Calculated properties

Q: What does HSE06 give for LiPtIn$_2$ (Fm$\bar{3}$m) (r2SCAN-optimized geometry)?
A: The Sharvin conductance per unit area through the (001) plane is 0.628 ×10¹⁵ S/m², the Sharvin conductance per unit area through the (110) plane is 0.611 ×10¹⁵ S/m² and the Sharvin conductance per unit area through the (111) plane is 0.642 ×10¹⁵ S/m².

Task: estimate the r²SCAN result for Ca$_2$Ag$_7$ (Cmcm) (r²SCAN geometry, b < a < c setting).
Answer: Sharvin conductance per unit area through the (111) plane 0.435 ×10¹⁵ S/m²

Task: estimate the GGA-PBEsol result for hexagonal YPdAl (r2SCAN-optimized geometry).
Answer: Sharvin conductance per unit area through the (0001) plane 0.733 ×10¹⁵ S/m², Sharvin conductance per unit area through the (10$\bar{1}$0) plane 0.407 ×10¹⁵ S/m², Sharvin conductance per unit area through the (11$\bar{2}$0) plane 0.410 ×10¹⁵ S/m² and Sharvin conductance per unit area through the (10$\bar{1}$1) plane 0.689 ×10¹⁵ S/m²

Task: estimate the LAK result for Ti3Rh5 (Pbam) (r2SCAN structure, axes c < a < b).
Answer: Sharvin conductance per unit area through the (001) plane 0.411 ×10¹⁵ S/m², Sharvin conductance per unit area through the (100) plane 0.354 ×10¹⁵ S/m², Sharvin conductance per unit area through the (010) plane 0.442 ×10¹⁵ S/m², Sharvin conductance per unit area through the (110) plane 0.372 ×10¹⁵ S/m², Sharvin conductance per unit area through the (101) plane 0.379 ×10¹⁵ S/m² and Sharvin conductance per unit area through the (011) plane 0.412 ×10¹⁵ S/m²

Task: estimate the GGA-PBEsol result for Zr$_2$Ag (I4/mmm) (r2SCAN-optimized geometry).
Answer: Sharvin conductance per unit area through the (001) plane 0.506 ×10¹⁵ S/m², Sharvin conductance per unit area through the (100) plane 0.477 ×10¹⁵ S/m², Sharvin conductance per unit area through the (110) plane 0.453 ×10¹⁵ S/m², Sharvin conductance per unit area through the (101) plane 0.474 ×10¹⁵ S/m² and Sharvin conductance per unit area through the (111) plane 0.459 ×10¹⁵ S/m²

Task: estimate the r²SCAN result for BaCuAs (P6$_3$/mmc) (r2SCAN-optimized geometry) (remark: without dispersion, so weakly bound layers or chains may lie too far apart; its Fermi surface is small, so slight doping could change this greatly; it has a gap, or nearly one, in some functional, so may be no metal).
Answer: Sharvin conductance per unit area through the (0001) plane 0.0202 ×10¹⁵ S/m², Sharvin conductance per unit area through the (10$\bar{1}$0) plane 0.0326 ×10¹⁵ S/m², Sharvin conductance per unit area through the (11$\bar{2}$0) plane 0.0326 ×10¹⁵ S/m² and Sharvin conductance per unit area through the (10$\bar{1}$1) plane 0.0314 ×10¹⁵ S/m²

Task: estimate the LAK result for Sc$_2$RuIn (P4/mmm) (r2SCAN-optimized geometry).
Answer: Sharvin conductance per unit area through the (001) plane 0.460 ×10¹⁵ S/m², Sharvin conductance per unit area through the (100) plane 0.300 ×10¹⁵ S/m², Sharvin conductance per unit area through the (110) plane 0.339 ×10¹⁵ S/m², Sharvin conductance per unit area through the (101) plane 0.370 ×10¹⁵ S/m² and Sharvin conductance per unit area through the (111) plane 0.375 ×10¹⁵ S/m²

Task: estimate the HSE06 result for Pd$_{16}$S$_7$ (I$\bar{4}$3m) (r2SCAN-optimized geometry).
Answer: Sharvin conductance per unit area through the (001) plane 0.236 ×10¹⁵ S/m², Sharvin conductance per unit area through the (110) plane 0.248 ×10¹⁵ S/m² and Sharvin conductance per unit area through the (111) plane 0.255 ×10¹⁵ S/m²